Simulation summary

ZrSSe (P3m1, trigonal), [11-20] axis strained by +2.4%, remaining dimensions unchanged by PET-OMAD-S+D3(BJ) (machine-learned potential) -> strain energy Es 4.475 meV per atom, tension-positive uniaxial stress 2.765 GPa